Formula, Space group, System, Theory, Remark, Substitutional energy [eV]
digallium trisulfide, I41md, "substitutional Zn impurity at the Ga site (Zn(Ga)), site fraction 1/16", PBEsol+D3, doubtful: it includes the strain energy of another functional's geometry, 1.39
scandium monosulphide, P63/mmc, "substitutional In impurity at the Sc site (In(Sc)), site fraction 1/16", hybrid DFT (HSE06), -, 4.28
Ir3In7, Im-3m, "substitutional Ru impurity at the Ir site (Ru(Ir)), site fraction 1/12", DFT (r2SCAN), "doubtful: the k-mesh, or the interpolation on it, may be too coarse", 0.92
MgZn2SSe2, Imm2, "As substituting for Se (next to 4 Zn), 1 in 10", r2SCAN+D4, doubtful: it includes the strain energy of another functional's geometry, 2.41
BeCdSe2, Pmn21, "substitutional B impurity at the Be site (B(Be)), site fraction 1/8", DFT (r2SCAN), -, 3.99
Zn3S2Se, P-4m2, "Te substituting for Se, 1 in 8", hybrid DFT (HSE06), -, 0.83
RbH3O2, Cmc21, "K substituting for Rb, 1 in 6", SOGGA, doubtful: it includes the strain energy of another functional's geometry, -0.02
GaAl2N2P, P1, "substitutional Sn impurity at the Al site (Sn(Al)) (site 3 of 4), site fraction 1/8", DFT (PBEsol), -, 2.85
AgCuHgSiSe4, I-4, "substitutional Au impurity at the Hg site (Au(Hg)), site fraction 1/4", hybrid DFT (HSE06), doubtful: it includes the strain energy of another functional's geometry, 1.18
spinel trigermanium tetranitride, -, "substitutional Re impurity at the Ge site (Re(Ge)) (6-fold site), site fraction 1/12", SevenNet-l3i5 (machine-learned potential), -, 1.62
YCu2BiO2Se2, P4mm, "Ti substituting for Y, 1 in 4", r2SCAN+D3(BJ), -, 2.83
Sc6AlN7, R-3, "substitutional O impurity at the N site (O(N)) (next to 6 Sc), site fraction 1/14", hybrid DFT (HSE06), doubtful: it includes the strain energy of another functional's geometry, -2.67
V6RhPt, Pm-3, "substitutional Fe impurity at the Rh site (Fe(Rh)), site fraction 1/4", hybrid DFT (HSE06), -, 2.09
Zr2VAl3, R-3m, "substitutional Ge impurity at the Al site (Ge(Al)), site fraction 1/12", SCAN+rVV10, doubtful: it includes the strain energy of another functional's geometry, -0.46
ZrGa2-type TiAl2, -, "substitutional Sn impurity at the Al site (Sn(Al)) (site 1 of 3), site fraction 1/24", DFT (r2SCAN), -, 0.92
Au6GeBi2, P-3, "substitutional Mn impurity at the Bi site (Mn(Bi)), site fraction 1/6", BLYP, doubtful: it includes the strain energy of another functional's geometry, 0.00